formula & space group & system & theory & remark & result \\
\hline
CaIn2Pd4 & P42/mnm & - & PBEsol & - & density of states within about 0.4 eV of the Fermi level 0.466 states/eV per atom; elastic constant C11 109.4 GPa; elastic constant C12 109.6 GPa; elastic constant C13 103.2 GPa; elastic constant C33 180.4 GPa; elastic constant C44 37.98 GPa \\
zinc-blende CoN & - & - & PBEsol & - & density of states within about 0.4 eV of the Fermi level 0.703 states/eV per atom \\
AlBN2 & P-4m2 & neutral V_N center (next to 4 Al), vs. pure elements, 32 atoms/cell & r2SCAN & - & formation energy 5.54 eV \\
Ag2Au6In & C2/m & (100) slab, slab thickness = 8.7 Å & r2SCAN & - & theoretical band gap 0.00 eV \\
Cu2NiSn4 & C2/m & (010) slab, slab thickness = 10.3 Å & HSE06 & doubtful: it includes the strain energy of another functional's geometry & surface energy 0.85 J/m2 \\
Hf5TaC6 & C2/m & (010) surface, 4.9 Å film & r2SCAN & - & work function 3.47 eV \\
HgMg2O3 & C2/m & - & r2SCAN+D3(BJ) & - & mean electron effective mass 0.21 m_e \\
MgMnZn6 & Amm2 & (010) slab, slab thickness = 12.4 Å & BEEF-vdW & doubtful: it includes the strain energy of another functional's geometry & surface energy 0.82 J/m2 \\